First-principles data

amorphous In-Ga-Zn-O (In:Ga:Zn = 3:2:1), 13 O atoms (those within 4 Å of the defect) at an O vacancy (charge 0; the missing O was bonded to 3 In; nearest metals In at 1.7 Å, In at 2.0 Å, In at 2.3 Å, Ga at 3.0 Å and Ga at 3.5 Å) | r2SCAN (remark: not checked against measurements; a learned potential made the glass) | average initial-state O 1s core-level binding energy shift relative to the same atoms in the defect-free structure 0.08 eV
amorphous indium-zinc oxide (1:5 In:Zn), 14 O atoms (those within 4 Å of the defect) at an O vacancy holding one H (charge -1; as H on metal; the missing O was bonded to 4 Zn; nearest metals Zn at 1.7 Å, Zn at 1.8 Å, Zn at 1.9 Å, Zn at 2.1 Å and Zn at 3.2 Å) | r2SCAN (remark: not checked against measurements; a learned potential made the glass; it may ionize in a larger cell; metals trap two of the electrons, and in HSE06 such forms are almost never as stable as charge +1; without the cell's charged background, about 0.2 eV higher per unit of positive charge) | average initial-state O 1s core-level binding energy shift relative to the same atoms in the defect-free structure -0.11 eV